Calculated properties

At the PBE+D3(BJ) level, an Al$_{2}$GeSiO$_{7}$(010) slab (space group Cm, no. 8) (11.8 Å thick) shows an IP of 7.10 eV.
According to DFT (PBEsol), the (100) surface of monoclinic InGaO3 (space group C2/m) (12.7 Å film) has an IP of 6.74 eV.
According to PBE+D3(BJ), a two-dimensional (2D) nanosheet of Zr$_{2}$Se$_{3}$S$_{3}$ (space group Pm, no. 6) (1 ML) (remark: doubtful) has an IP of 5.21 eV.
In the lab, Mg (phase not stated) shows a density of 1.74 g/cm³ (hexagonal). At the DFT (PBE) level, Mg (space group Cmcm, no. 63) shows a unit cell dimension a of 3.202 Å, a b lattice parameter of 5.516 Å, a c of 5.181 Å, a crystal density of 1.764 g/cm³, a mean NN distance of 3.179 Å and an average nearest-neighbor distance around Mg (CN = 12) of 3.186 Å.
According to SCAN, Si substituting for In in chalcopyrite CuInSe2 (space group I-42d) (25% Si) has a calculated occupied-unoccupied gap of 0.000 eV.
At the DFT (PBEsol) level, Be$_{2}$Si$_{2}$AsP$_{3}$ (space group Pm, no. 6) shows a mean atomic volume of 17.0 Å3/atom.
According to DFT (PBEsol), a neutral V$_{Mo}$ center in Chevrel-phase Mo$_{6}$BaS$_{8}$ (calculated in a cell of 30 atoms) has a density of states N(E) averaged over approximately E$_{F}$ ± 0.4 eV of 0.462 states/eV per atom.
According to DFT (PBE), an As$_{Si}$ center (next to 5 Si and 5 W) in W$_{3}$GeSi$_{5}$ (space group Imm2, no. 44) (on 1 of 15 sublattice sites) has a substitution energy E$_{sub}$ of 1.21 eV.
According to DFT (PBE), a rock-salt HfN(001) slab (space group Fm$\bar{3}$m, no. 225) (6.8 Å thick) has a density of states N(E) averaged over approximately E$_{F}$ ± 0.2 eV of 0.339 states/eV per atom.
At the DFT (PBEsol) level, a neutral V$_{Hf}$ center in tetragonal HfO$_{2}$ (calculated in a cell of 24 atoms) shows an average outward relaxation of the first-neighbor shell around the defect of 0.063 Å and a maximum change in position of a host atom of 0.272 Å.
At the MACE-MPA-0 (machine-learned potential) level, Zn$_{2}$CdMgO$_{4}$ (space group Amm2, no. 38) shows a mean atomic volume of 14.1 Å3/atom.
At the DFT (PBE) level, Ni$_{3}$Fe$_{2}$ (space group C2/m, no. 12) shows a density of states N(E) averaged over approximately E$_{F}$ ± 0.2 eV of 0.995 states/eV per atom, a degree of spin polarisation around E$_{F}$ of -67.17 % and a maximum local spin moment of 2.609 μ_B.